Calculated properties

tetragonal NaNbO3 in P4/mbm / DFT-r2SCAN / area of the smallest interface cell matching the GaN(0001) substrate to within 2%: 53 Å² / lattice mismatch strain with the GaN(0001) substrate at the best simple match: 5.8 %